Simulation summary

HSE06 run on Al2 Ga1 Hf3 Pd1 Rh2 (010) surface (Amm2), 18.6 Å thick finished: calculated bandgap energy = 0.00 eV